First-principles data

orthorhombic indium oxybromide (InOBr) (space group Pmmn, no. 59)
functional: HSE06 hybrid DFT
calculated bandgap energy: 3.18 eV

Sr16HgZr7O32 (space group P-1)
functional: r²SCAN0
heat of formation: -3.19 eV/atom